## gas-phase DEA reaction RuOCl₃ + e⁻ → RuCl₃⁻ + O
r²SCAN-D4//ωB97X-D3(BJ) results
remark: not checked against measurements
thermochemical threshold energy at 0 K: 1.13 eV

## the gas-phase ion-pair formation e⁻ + 1-C6H12 → CH3CH2CH2CHCHCH2⁺ + H⁻ + e⁻, parent molecule: 1-hexene
B2GP-PLYP-D3(BJ)//ωB97X-D3(BJ) results
remark: not checked against measurements
thermochemical threshold energy at 0 K: 10.16 eV

## ionizing collision of an electron with a free ReOF₂ molecule producing ReOF + F⁺ + 2e
r²SCAN-D4//ωB97X-D3(BJ) results
remark: not checked against measurements
thermochemical threshold energy at 0 K: 23.13 eV

## the gas-phase dissociative electron attachment e⁻ + tBu-amd → CH3C(N)NC(CH3)3⁻ + tBu, parent molecule: the neutral radical of the N,N'-di-tert-butylacetamidinato ligand
ωB97M-V//ωB97X-D3(BJ) results
remark: not checked against measurements
thermochemical threshold energy at 0 K: 0.92 eV

## gas-phase DEA channel CoO(OH) + e⁻ → CoO⁻ + OH
PBE0-D3(BJ)//ωB97X-D3(BJ) results
remark: not checked against measurements; a ground state's spin is unsure
thermochemical threshold energy at 0 K: 2.36 eV

## electron-induced dipolar dissociation of gaseous CF₂ClBr into F⁻ and CFClBr⁺
ωB97M-V//ωB97X-D3(BJ) results
remark: not checked against measurements
thermochemical threshold energy at 0 K: 9.59 eV

## dissociative electron capture by gaseous RuOBr₃ to give RuOBr₂ + Br⁻
ωB97M-V//ωB97X-D3(BJ) results
remark: not checked against measurements; a ground state's spin is unsure
thermochemical threshold energy at 0 K: -1.57 eV

## gas-phase dissociative ionization e⁻ + Ru(chd)(CO)2 → Ru(CO)2⁺ + chd + 2 e⁻, chd: 1,3-cyclohexadiene
B2GP-PLYP-D3(BJ)//ωB97X-D3(BJ) results
remark: not checked against measurements
thermochemical threshold energy at 0 K: 10.73 eV

## ionizing collision of an electron with a free Si(O)H molecule producing SiH + O⁺ + 2e
PBE0-D3(BJ)//ωB97X-D3(BJ) results
remark: not checked against measurements
thermochemical threshold energy at 0 K: 19.73 eV

## gas-phase dissociative electron attachment e⁻ + C6H5Cl → Ph⁻ + Cl, parent molecule: chlorobenzene
ωB97M-V//ωB97X-D3(BJ) results
remark: not checked against measurements
thermochemical threshold energy at 0 K: 3.09 eV

## gas-phase dissociative ionization e⁻ + Zr(OMe)3(SMe) → Zr(OMe)3 + SMe⁺ + 2 e⁻
ωB97M-V//ωB97X-D3(BJ) results
remark: not checked against measurements
thermochemical threshold energy at 0 K: 12.82 eV

## ionizing collision of an electron with a free MoF₃Cl₂ molecule producing MoF₂Cl₂ + F⁺ + 2e
B2GP-PLYP-D3(BJ)//ωB97X-D3(BJ) results
remark: not checked against measurements
thermochemical threshold energy at 0 K: 21.09 eV